With DFT-r2SCAN, we obtain for the cadmium neptunium oxide Cd₃NpO₆ (R3̄, no. 148) a cell volume per atom of 14.4 Å^3/atom.